Computed values

crystal; space group; system; functional; distance from the Ca atom to its nearest neighbour, N (charge +1) [Å]; displacement of the Ca atom from the lattice site (charge +1) [Å]
ordered In₀.₁₂₅Al₀.₈₇₅N; Cm; Ca on the Al site, atomically ordered alloy, substitution at the 2a Wyckoff site, 4 neighbouring N atoms, average site–N distance 1.91 Å; DD-RSH-CAM; 2.20; 0.10